Calculations on the silicon–carbon complex (Si_Hf–C_O) in Hf1 O4 Zr1 (Pc) (polar orthorhombic phase, Hf and Zr in alternate (001) planes, charge -1, spin 1/2, on the O site with 2 Hf and 2 Zr at a mean 2.19 Å, about C1 symmetry, nucleus: Zr with 6 O at 2.04 to 2.28 Å and 1 C at 2.33 Å, 2.33 Å from the atom with the most spin) with HSE06 (remark: this charge is never the stable one; the isotropic part lacks core polarization) yield an axial hyperfine parameter b of ⁹¹Zr (defined by A∥ = a + 2b) of -6.84 MHz.
With HSE06, we obtain for C on O's site next to Hf on Zr's site in monoclinic ZrO2 (P21/c) (charge +3, spin 1/2, on the O site with 3 Zr at a mean 2.09 Å, about C1 symmetry, nucleus: Zr with 6 O at 2.06 to 2.21 Å and 1 C at 2.33 Å, 2.33 Å from the atom with the most spin) (remark: the isotropic part lacks core polarization) an axial hyperfine parameter b of ⁹¹Zr (defined by A∥ = a + 2b) of -12.0 MHz.